DFT results

- W3TaCuSe2S6 (space group P6_3mc): r²SCAN+rVV10 average volume per atom 18.7 A^3/atom
- tetragonal yttrium dicarbide: r²SCAN+rVV10 ρ 4.53 g/cm³, energy relative to the most stable decomposition products 49 meV/atom, cohesive energy of the solid 6.97 eV/atom, electronic DOS g(EF) 0.24 per eV per atom [measured: density 4.53 g/cm³ (tetragonal), cohesive energy 6.81 eV per atom (tetragonal, atomization energy from thermochemical data at 298 K)]
- (010)-oriented CdMg2S3 surface (space group Cmc2_1): DFT-r2SCAN surface energy per unit area 0.56 J/m2
- HfCo2Si (space group Fm-3m): DFT-r2SCAN rigidity modulus 90 GPa, elastic modulus 236 GPa
- double perovskite lanthanum magnesium titanate: DFT-HSE06 theoretical lowest direct bandgap 5.01 eV, theoretical band gap with SOC 4.99 eV, ρ 6.10 g/cm³, energy relative to the most stable decomposition products -7 meV/atom
- TaAsO4 (space group P21/c): DFT-HSE06 theoretical band-gap energy 4.39 eV
- TaO(PO4) (tantalum oxyphosphate) (space group Pna2_1): DFT-r2SCAN magnetic moment 0.00 μ_B/atom
- B2S3 (boron sulfide) (space group Cm), (100)-oriented surface: r²SCAN+rVV10 surface energy per unit area 0.79 J/m2
- AlSr2SbO6 (space group Fm-3m): DFT-HSE06 theoretical lowest direct bandgap 4.13 eV
- C40 VSi2 (space group P6222), (21-31) surface: DFT-r2SCAN surface energy per unit area 2.22 J/m2
- Ba2TiO4 (barium orthotitanate) (space group P2_1/c), (10-1)-oriented surface: DFT-r2SCAN surface energy per unit area 0.67 J/m2
- TeSe3 (space group P3_121), hydrogen in an interstitial position (H(i)): the study of a defect (r²SCAN+rVV10, against HSE06's band edges) E_f(defect) at EF = (EV + EC)/2 for the most favorable chemical potentials 1.37 eV